Simulation summary

Task: estimate the MACE-MPA-0 (machine-learned potential) result for monoclinic Mg6Hf2ZrIn3 in C2/m (at 8 GPa) (remark: without LO-TO splitting).
Answer: highest optical phonon frequency at Γ 283 1/cm

Q: What does r²SCAN give for thortveitite-type In2Ge2O7 in C2/m ((001) in-plane biaxial strain of +1.5%, no out-of-plane cell relaxation) (remark: without LO-TO splitting)?
A: The highest optical phonon frequency at Γ is 996 1/cm.

Q: What does SevenNet-0 (machine-learned potential) give for monoclinic Na2HgSiS3Se in Cm (constrained to the Ag2HgSiS3Se lattice) (remark: doubtful: a control may not isolate what it is meant to, or may not be quite as described; without LO-TO splitting)?
A: The highest optical phonon frequency at Γ is 504 1/cm.

Task: estimate the PET-MAD-S 1.6 (machine-learned potential) result for rhombohedral Pb4SnS4Se in R-3m ((0001) in-plane biaxial strain of +2%, no out-of-plane cell relaxation) (remark: without LO-TO splitting).
Answer: highest optical phonon frequency at Γ 239 1/cm

Q: What does HSE06 give for orthorhombic ordered In0.5Ga0.5P0.25As0.75 in Pmm2 (remark: without LO-TO splitting)?
A: The highest optical phonon frequency at Γ is 335 1/cm.

Q: What does PET-OMat-S (machine-learned potential) give for tetragonal CaAuAg3 in I4mm (remark: without LO-TO splitting)?
A: The highest optical phonon frequency at Γ is 161 1/cm.

Q: What does PET-OMAD-S (machine-learned potential) give for cubic Sr2RuH6 in Fm-3m (remark: without LO-TO splitting)?
A: The highest optical phonon frequency at Γ is 1771 1/cm.

Q: What does PET-MAD-S 1.6 (machine-learned potential) give for Sc2SnSe4 in Fd-3m (remark: without LO-TO splitting)?
A: The highest optical phonon frequency at Γ is 262 1/cm.